Calculated properties

Mo₂NbSi₃C₆ [P3m1] | PBEsol | density of states within about 0.4 eV of the Fermi level 0.413 states/eV per atom
Zr₃GeP [Cm], ordered Cm structure with 50% unlike-atom pairs | PBEsol | density of states within about 0.4 eV of the Fermi level 0.590 states/eV per atom | energy relative to the Cmcm order 108.1 meV/atom
PtPdY₃La₂ [P1̄] | r²SCAN | density of states within about 0.4 eV of the Fermi level 1.122 states/eV per atom
SnGeSi₇C₃ [Cm], biaxially strained by -3% in the (001) plane | r²SCAN | density of states within about 0.4 eV of the Fermi level 0.155 states/eV per atom | energy relative to the unstrained cell 20.20 meV/atom | mean in-plane stress, positive in tension -7.064 GPa
In₃TeSeS₂ [P1̄], ordered P1̄ structure with 80% unlike-atom pairs | r²SCAN | density of states within about 0.4 eV of the Fermi level 0.203 states/eV per atom
InGaAlSb3 [P1], P1 order | MVS (remark: doubtful: the cells may differ in a second way, such as a distortion that only some of them made, so their differences needn't come from the stated change) | density of states within about 0.4 eV of the Fermi level 0.392 states/eV per atom
GaZnCu₂Te₄ [Ama2] | r²SCAN | density of states within about 0.4 eV of the Fermi level 0.324 states/eV per atom | energy relative to the I-42m order 6.586 meV/atom
AlZn₅Ag₂ [Pbam], biaxially strained by +2% in the (010) plane | vdW-DF2 | density of states within about 0.4 eV of the Fermi level 0.288 states/eV per atom
Ni₁₂Fe₃Mn [P4/mmm] | HSE06 | density of states within about 0.4 eV of the Fermi level 0.171 states/eV per atom | spin polarisation near the Fermi level 15.74 % | largest spin moment on one atom 3.877 μB
Fe3CoNi8 [Cmmm], +1.5% biaxial strain in the (001) plane, other dimensions held | r²SCAN+rVV10 | density of states within about 0.4 eV of the Fermi level 0.530 states/eV per atom | spin polarisation near the Fermi level -46.95 % | largest spin moment on one atom 3.158 μB
Ru₉CrV₂ [P4/mmm] | PBEsol | density of states within about 0.4 eV of the Fermi level 1.116 states/eV per atom | shear modulus (Hill average) 163.8 GPa | Young's modulus (Hill average) 418.0 GPa | elastic constant C11 458.9 GPa | elastic constant C12 238.5 GPa | elastic constant C13 238.7 GPa
FeV₁₁ [Immm] | optB88-vdW | density of states within about 0.4 eV of the Fermi level 1.369 states/eV per atom
PdFeLa₂Ge₄ [Amm2], treated as non-magnetic | SOGGA | density of states within about 0.4 eV of the Fermi level 0.791 states/eV per atom
MoHf₅C₄N₂ [C2/m] | PBEsol | density of states within about 0.4 eV of the Fermi level 0.263 states/eV per atom
Ge₃Bi₂Se₂Te₄ [R3m] | TPSS | density of states within about 0.4 eV of the Fermi level 0.198 states/eV per atom
Pt₂Sn₃Se₁₀ [P3̄m1], +2% (0001) biaxial strain, out-of-plane dimension fixed | r²SCAN+D3(BJ) | density of states within about 0.4 eV of the Fermi level 0.116 states/eV per atom | energy relative to the unstrained cell 9.897 meV/atom | mean in-plane stress, positive in tension 3.209 GPa
Sn₃CuAgAu₇ [Imm2] | HISS | density of states within about 0.4 eV of the Fermi level 0.262 states/eV per atom
Sn₆Cu₃Ag₂Fe [P3m1] | MVS | density of states within about 0.4 eV of the Fermi level 0.456 states/eV per atom | spin polarisation near the Fermi level -27.74 % | largest spin moment on one atom 2.809 μB
Nb4Ru4CN3 [P-1] | r²SCAN | density of states within about 0.4 eV of the Fermi level 0.574 states/eV per atom | energy relative to the I4mm order -7.352 meV/atom
AuPdV₂S₄ [P312], +1% uniaxial strain parallel to [0001] | r²SCAN | density of states within about 0.4 eV of the Fermi level 0.458 states/eV per atom | energy relative to the unstrained cell 1.853 meV/atom | uniaxial stress, positive in tension 3.551 GPa
CuPt₆Sb [P4/mmm], ordered P4/mmm structure with 33% unlike-atom pairs | r²SCAN | density of states within about 0.4 eV of the Fermi level 0.724 states/eV per atom | energy relative to the Fm-3m order -3.267 meV/atom
SmLiS₂ [P4/mmm] | PBEsol | density of states within about 0.4 eV of the Fermi level 1.980 states/eV per atom | spin polarisation near the Fermi level 98.02 % | largest spin moment on one atom 5.204 μB | energy relative to the R-3m order 59.26 meV/atom
Nb2RuIrO8 [Imm2], +1.5% biaxial strain in the (001) plane | TM | density of states within about 0.4 eV of the Fermi level 0.222 states/eV per atom | spin polarisation near the Fermi level -31.45 % | largest spin moment on one atom 0.650 μB | energy relative to the unstrained cell 5.554 meV/atom | mean in-plane stress, positive in tension 5.567 GPa
Ga₃PAs₂ [C2/m], ordered C2/m structure with 56% unlike-atom pairs | LDA | density of states within about 0.4 eV of the Fermi level 0.469 states/eV per atom